Computed values

PBE+D3(BJ) run on ordered Hg0.5Zn0.5Te [#160] (remark: doubtful) finished: shear modulus (Hill average) = 15.89 GPa, Young's modulus (Hill average) = 42.60 GPa, elastic constant C11 = 67.18 GPa, elastic constant C12 = 33.35 GPa, elastic constant C13 = 29.78 GPa, elastic constant C33 = 79.99 GPa